PET-OMAD-S (machine-learned potential) predicts that Mo2Al3 in I4/mmm (pressure: 3 GPa) has a volume of 14.9 Å³/atom.

GGA-PBEsol gives MgPd3Cu2 in P-3m1 an elastic constant C33 of 268.7 GPa, an elastic constant C44 of 46.94 GPa, a Poisson's ratio (Hill average) of 0.345, a longitudinal speed of sound in a polycrystal of 4.857 km/s, a transverse speed of sound in a polycrystal of 2.361 km/s and an elastic Debye temperature of 330.6 K.

GGA-PBEsol predicts that RaBi2O6 in P-31m (remark: doubtful) has a hole mass (harmonic mean over directions) of 1.881 m_e.

HSE06+BSE gives XeC2O4F2 in C2/m a binding energy of the lowest direct exciton of 4.065 eV.

EAM (force field) predicts that Fe8Co3Pt2Ni3 in Amm2 has a lowest optical phonon at the zone centre (negative if imaginary) of 57.40 cm⁻¹.

rVV10 predicts that UBiTe in P4/nmm (+1% (001) biaxial strain) has a volume of 31.9 Å³/atom.

PET-OMat-S (machine-learned potential) gives Ti5Ir3 in Im-3m a lowest optical phonon at the zone centre (negative if imaginary) of 106.3 cm⁻¹.

r²SCAN predicts that VMoPt4 in Pmmm has a volume of 14.8 Å³/atom.

HSE06+D3(BJ) gives ScSbSeTe2 in R3m (remark: doubtful: it includes the strain energy of another functional's geometry) a formation energy of -0.90 eV/atom.

optB88-vdW gives Nb5W in Cmmm a density of states within about 0.2 eV of the Fermi level of 1.281 states/eV per atom.

GGA-PBEsol gives YCuGeS3 in P21/m (in the unit cell of YCuSnS3) a shear modulus (Hill average) of 18.56 GPa, a Young's modulus (Hill average) of 47.87 GPa, a Poisson's ratio (Hill average) of 0.290, a longitudinal speed of sound in a polycrystal of 3.822 km/s and a transverse speed of sound in a polycrystal of 2.078 km/s.

r²SCAN gives HfFe2Al in Fm-3m (-1% uniaxial strain along [110]) a volume of 14.4 Å³/atom.

LDA predicts that HgSnBi2 in P4/mmm (remark: doubtful: it includes the strain energy of another functional's geometry) has a formation energy of 0.17 eV/atom.

r²SCAN gives La2YScO6 in P-6m2 a formation energy of -3.52 eV/atom.

PBEsol+DMFT gives Nb4O5 in P42/nmc (-1.6% (110) biaxial strain) a largest lasting moment of a d shell in the paramagnet of 0.069 μB, a largest instantaneous moment of a d shell of 1.575 μB and a mass enhancement of the quasiparticles of 1.131.

r²SCAN gives Ti2Nb2CN in P3m1 a density of 6.382 g/cm³, a mean distance to the nearest neighbour of 2.138 Å, a lattice constant a of 3.072 Å, a lattice constant c of 9.790 Å and a mean distance from the Ti site to its 3 nearest neighbours of 2.117 Å.